Simulation summary

When Ni2Al3 [P-3m1, no. 164] (0.2 at.% Al-rich) is calculated with r2SCAN + transition-state theory with r2SCAN vibrations (remark: this method missed its lab check on diffusion in compounds; leaves out a mechanism that could be faster; a lower path may exist), the E_a of Al net-transport diffusivity (not tracer) at 300 °C, ⊥ c is 2.68 eV, the log10 of the mass-transport (not tracer) diffusion coefficient of Al in cm²/s at 100 °C in the basal plane is -41.7, the log10 of the mass-transport (not tracer) diffusion coefficient of Al in cm²/s at 300 °C in the basal plane is -29.0, the log10 of the mass-transport (not tracer) diffusion coefficient of Al in cm²/s at 400 °C in the basal plane is -25.5, the D_0,⟂c(Al), net-transport diffusion coefficient, not tracer is 4e-06 cm²/s and the activation volume for Al diffusion perpendicular to the c axis, net transport rather than tracer is 0.55 atomic volumes.